compound; symmetry; functional; result
Ti6NbZn; P4/mmm, no. 123; DFT (r2SCAN); "Drude plasma energy ħΩ_p 3.65 eV; root mean square (RMS) electron velocity on the Fermi surface 2.81 ×10⁵ m/s; ρλ 11.4 ×10⁻¹⁶ Ω m²; minimum unscreened plasma frequency 3.52 eV; max. plasma freq. 3.89 eV; resistivity scaling figure of merit ρλ for the best axis 9.92 ×10⁻¹⁶ Ω m²"
Pd5GeBi; P4/mmm; DFT (r2SCAN); "Drude plasma energy ħΩ_p 4.17 eV; root mean square (RMS) electron velocity on the Fermi surface 5.33 ×10⁵ m/s; ρλ 16.0 ×10⁻¹⁶ Ω m²; minimum unscreened plasma frequency 4.09 eV; max. plasma freq. 4.21 eV; resistivity scaling figure of merit ρλ for the best axis 15.1 ×10⁻¹⁶ Ω m²"
Sc2ZnC; P63/mmc, no. 194; DFT (r2SCAN); "Drude plasma energy ħΩ_p 3.11 eV; root mean square (RMS) electron velocity on the Fermi surface 4.29 ×10⁵ m/s; ρλ 25.6 ×10⁻¹⁶ Ω m²; minimum unscreened plasma frequency 1.15 eV; max. plasma freq. 3.72 eV; resistivity scaling figure of merit ρλ for the best axis 18.5 ×10⁻¹⁶ Ω m²"
LaAu11Al; C2/m, no. 12; DFT (r2SCAN); "Drude plasma energy ħΩ_p 4.37 eV; root mean square (RMS) electron velocity on the Fermi surface 7.05 ×10⁵ m/s; ρλ 19.1 ×10⁻¹⁶ Ω m²; minimum unscreened plasma frequency 3.69 eV; max. plasma freq. 4.91 eV; resistivity scaling figure of merit ρλ for the best axis 15.7 ×10⁻¹⁶ Ω m²"
Ba2TaOS3; Immm, no. 71; DFT (r2SCAN); "Drude plasma energy ħΩ_p 2.62 eV; root mean square (RMS) electron velocity on the Fermi surface 5.75 ×10⁵ m/s; ρλ 41.7 ×10⁻¹⁶ Ω m²; minimum unscreened plasma frequency 0.58 eV; max. plasma freq. 3.95 eV; resistivity scaling figure of merit ρλ for the best axis 17.7 ×10⁻¹⁶ Ω m²"
SrAgAu; Pnma, no. 62; DFT (r2SCAN); "Drude plasma energy ħΩ_p 4.24 eV; root mean square (RMS) electron velocity on the Fermi surface 7.43 ×10⁵ m/s; ρλ 21.3 ×10⁻¹⁶ Ω m²; minimum unscreened plasma frequency 3.80 eV; max. plasma freq. 4.73 eV; resistivity scaling figure of merit ρλ for the best axis 17.4 ×10⁻¹⁶ Ω m²"
Ti4W2C3P3; C2/c, no. 15; DFT (r2SCAN); "Drude plasma energy ħΩ_p 2.99 eV; root mean square (RMS) electron velocity on the Fermi surface 3.67 ×10⁵ m/s; ρλ 22.0 ×10⁻¹⁶ Ω m²; minimum unscreened plasma frequency 2.73 eV; max. plasma freq. 3.17 eV; resistivity scaling figure of merit ρλ for the best axis 19.8 ×10⁻¹⁶ Ω m²"
Sc6MoSb2; P-62m, no. 189; DFT (r2SCAN); "Drude plasma energy ħΩ_p 1.12 eV; root mean square (RMS) electron velocity on the Fermi surface 1.76 ×10⁵ m/s; ρλ 75.2 ×10⁻¹⁶ Ω m²; minimum unscreened plasma frequency 0.87 eV; max. plasma freq. 1.23 eV; resistivity scaling figure of merit ρλ for the best axis 63.0 ×10⁻¹⁶ Ω m²"
La3ScMg; C2/m, no. 12; DFT (r2SCAN); "Drude plasma energy ħΩ_p 2.18 eV; root mean square (RMS) electron velocity on the Fermi surface 2.44 ×10⁵ m/s; ρλ 27.2 ×10⁻¹⁶ Ω m²; minimum unscreened plasma frequency 1.85 eV; max. plasma freq. 2.64 eV; resistivity scaling figure of merit ρλ for the best axis 19.4 ×10⁻¹⁶ Ω m²"
Na2CuSe2; Cmc21; DFT (r2SCAN); "Drude plasma energy ħΩ_p 2.11 eV; root mean square (RMS) electron velocity on the Fermi surface 2.25 ×10⁵ m/s; ρλ 26.4 ×10⁻¹⁶ Ω m²; minimum unscreened plasma frequency 1.19 eV; max. plasma freq. 2.95 eV; resistivity scaling figure of merit ρλ for the best axis 14.1 ×10⁻¹⁶ Ω m²"
CaMg3Pd2; P6/mmm; DFT (r2SCAN); "Drude plasma energy ħΩ_p 5.54 eV; root mean square (RMS) electron velocity on the Fermi surface 8.32 ×10⁵ m/s; ρλ 14.2 ×10⁻¹⁶ Ω m²; minimum unscreened plasma frequency 4.71 eV; max. plasma freq. 6.90 eV; resistivity scaling figure of merit ρλ for the best axis 10.4 ×10⁻¹⁶ Ω m²"
Sc2Rh4Pd2B; I4/mmm, no. 139; DFT (r2SCAN); "Drude plasma energy ħΩ_p 4.18 eV; root mean square (RMS) electron velocity on the Fermi surface 3.62 ×10⁵ m/s; ρλ 11.3 ×10⁻¹⁶ Ω m²; minimum unscreened plasma frequency 3.75 eV; max. plasma freq. 4.38 eV; resistivity scaling figure of merit ρλ for the best axis 10.4 ×10⁻¹⁶ Ω m²"
TiMoGe4; Cmmm, no. 65; DFT (r2SCAN); "Drude plasma energy ħΩ_p 4.69 eV; root mean square (RMS) electron velocity on the Fermi surface 5.93 ×10⁵ m/s; ρλ 14.0 ×10⁻¹⁶ Ω m²; minimum unscreened plasma frequency 4.18 eV; max. plasma freq. 5.14 eV; resistivity scaling figure of merit ρλ for the best axis 11.9 ×10⁻¹⁶ Ω m²"
SrNi2Al; P63/mmc, no. 194; DFT (r2SCAN); "Drude plasma energy ħΩ_p 4.77 eV; root mean square (RMS) electron velocity on the Fermi surface 5.28 ×10⁵ m/s; ρλ 12.0 ×10⁻¹⁶ Ω m²; minimum unscreened plasma frequency 2.09 eV; max. plasma freq. 5.65 eV; resistivity scaling figure of merit ρλ for the best axis 8.69 ×10⁻¹⁶ Ω m²"
Hf3Cu2Al7; R-3m; DFT (r2SCAN); "Drude plasma energy ħΩ_p 3.18 eV; root mean square (RMS) electron velocity on the Fermi surface 3.93 ×10⁵ m/s; ρλ 21.2 ×10⁻¹⁶ Ω m²; minimum unscreened plasma frequency 2.84 eV; max. plasma freq. 3.34 eV; resistivity scaling figure of merit ρλ for the best axis 19.0 ×10⁻¹⁶ Ω m²"
La2Ni3GaSn4; P-4m2, no. 115; DFT (r2SCAN); "Drude plasma energy ħΩ_p 4.10 eV; root mean square (RMS) electron velocity on the Fermi surface 5.78 ×10⁵ m/s; ρλ 17.6 ×10⁻¹⁶ Ω m²; minimum unscreened plasma frequency 2.56 eV; max. plasma freq. 4.69 eV; resistivity scaling figure of merit ρλ for the best axis 13.8 ×10⁻¹⁶ Ω m²"
Ir4Al; I4/m, no. 87; DFT (r2SCAN); "Drude plasma energy ħΩ_p 3.97 eV; root mean square (RMS) electron velocity on the Fermi surface 3.17 ×10⁵ m/s; ρλ 10.9 ×10⁻¹⁶ Ω m²; minimum unscreened plasma frequency 3.66 eV; max. plasma freq. 4.54 eV; resistivity scaling figure of merit ρλ for the best axis 8.79 ×10⁻¹⁶ Ω m²"
Nb6RhSb; Pm-3, no. 200; DFT (r2SCAN); "Drude plasma energy ħΩ_p 2.76 eV; root mean square (RMS) electron velocity on the Fermi surface 2.04 ×10⁵ m/s; ρλ 14.7 ×10⁻¹⁶ Ω m²; transport spin polarization P_t -17 %"
MgCoRhSn; F-43m, no. 216; DFT (r2SCAN); "Drude plasma energy ħΩ_p 3.39 eV; root mean square (RMS) electron velocity on the Fermi surface 5.31 ×10⁵ m/s; ρλ 24.0 ×10⁻¹⁶ Ω m²"
ScRuIrSi2; I-4m2, no. 119; DFT (r2SCAN); "Drude plasma energy ħΩ_p 5.00 eV; root mean square (RMS) electron velocity on the Fermi surface 6.98 ×10⁵ m/s; ρλ 13.8 ×10⁻¹⁶ Ω m²; minimum unscreened plasma frequency 4.40 eV; max. plasma freq. 6.01 eV; resistivity scaling figure of merit ρλ for the best axis 9.75 ×10⁻¹⁶ Ω m²"
Sc2V4Fe3C3; C2/c; DFT (r2SCAN); "Drude plasma energy ħΩ_p 1.77 eV; root mean square (RMS) electron velocity on the Fermi surface 1.64 ×10⁵ m/s; ρλ 28.7 ×10⁻¹⁶ Ω m²; minimum unscreened plasma frequency 1.12 eV; max. plasma freq. 2.07 eV; resistivity scaling figure of merit ρλ for the best axis 22.2 ×10⁻¹⁶ Ω m²"
Ca5Sn3F; I4/mcm, no. 140; DFT (r2SCAN); "Drude plasma energy ħΩ_p 1.48 eV; root mean square (RMS) electron velocity on the Fermi surface 2.00 ×10⁵ m/s; ρλ 50.6 ×10⁻¹⁶ Ω m²; minimum unscreened plasma frequency 1.20 eV; max. plasma freq. 1.91 eV; resistivity scaling figure of merit ρλ for the best axis 32.6 ×10⁻¹⁶ Ω m²"
TaMn3Ni12; P4/mmm, no. 123; DFT (r2SCAN); "Drude plasma energy ħΩ_p 3.19 eV; root mean square (RMS) electron velocity on the Fermi surface 2.83 ×10⁵ m/s; ρλ 16.5 ×10⁻¹⁶ Ω m²; minimum unscreened plasma frequency 2.62 eV; max. plasma freq. 3.45 eV; resistivity scaling figure of merit ρλ for the best axis 14.5 ×10⁻¹⁶ Ω m²"
Ta6Rh5Pd; Immm, no. 71; DFT (r2SCAN); "Drude plasma energy ħΩ_p 6.28 eV; root mean square (RMS) electron velocity on the Fermi surface 5.80 ×10⁵ m/s; ρλ 7.67 ×10⁻¹⁶ Ω m²; minimum unscreened plasma frequency 6.12 eV; max. plasma freq. 6.56 eV; resistivity scaling figure of merit ρλ for the best axis 7.15 ×10⁻¹⁶ Ω m²"